Hf2TiNi2Pd2As4 (Pm) by r2SCAN -> V/N 16.4 Å^3/atom
Y5Ir4Ge10 (P4/mbm) by r2SCAN -> V/N 19.1 Å^3/atom
Rh2Zn4GeSi (P-6m2) by r2SCAN -> V/N 14.8 Å^3/atom
Co8FeS8 (Fm-3m) by r2SCAN -> V/N 13.4 Å^3/atom